Computed values

r2SCAN meta-GGA gives Li2Ti2O5 in Ccc2 a heat of formation of -2.94 eV/atom.

r2SCAN meta-GGA predicts that K2MgCl4 in P21, No. 4 has a heat of formation of -2.19 eV/atom.